Computed values

Crystal	Symmetry	Method	Shortest distance from Cu to its first shell of neighbours [Å]	Longest distance from Cu to its first shell of neighbours [Å]
monoclinic Ru<sub>3</sub>Cu<sub>4</sub>Al<sub>3</sub>	Pm	r²SCAN	2.451	3.035